Computed values

HSE gives (O2)_i in amorphous In–Ga–Zn–O (In:Ga:Zn = 1:3:2) (remark: a learned potential made the glass; not checked against measurements, and a related check on crystals missed) a standard deviation over sites beside voids of the effective correlation energy U of 0.42 eV.
r²SCAN predicts that (O2)_i in amorphous In–Ga–Zn–O (In:Ga:Zn = 1:1:2) (remark: a learned potential made the glass; not checked against measurements, and a related check on crystals missed) has a standard deviation over sites beside voids of the effective correlation energy U of 0.35 eV.